NiI3 (R-3), nanosheet, thickness 1 layer; r2SCAN+rVV10; theoretical electronic band gap 0.0 eV
Zr6NbMoC8 (C2/m), P substituting for C (site 2 of 4), 1 in 24; PBEsol (remark: doubtful: the cells may differ in a second way, such as a distortion that only some of them made, so their differences needn't come from the stated change); DOS within ~0.4 eV of EF 0.235 states/eV per atom
PtSSe (R-3m), nanosheet, thickness 1 layer; HSE06+D3; average nearest-neighbour interatomic distance 2.422 Å; separation of the outermost nuclei along the surface normal 2.544 Å; unit cell dimension a 3.592 Å
Hg2CdSeTe2 (C2), substitutional In impurity at the Hg site (InHg) (next to 2 Se and 2 Te), 1 out of 10; vdW-DF3-opt2; theoretical gap between the highest occupied and lowest unoccupied levels 0.000 eV
CoNiGeSi (Pmm2), (110) surface, 4.4 Å film; PET-OMat-S (machine-learned potential) (remark: doubtful); surface energy per unit area 0.9 J m-2
Al5W2 (P4/mbm), (100) surface, 4.6 Å thin film; vdW-DF-cx; work function φ 4.2 eV
Mo3Ti5C2N2 (C2), neutral missing N atom (VN), supercell size: 36 atoms; PBEsol; DOS within ~0.4 eV of EF 0.685 states/eV per atom
AlIn5Sb6 (P31m); PET-OMAD-S+D3(BJ) (machine-learned potential); formation energy 0.0 eV atom⁻¹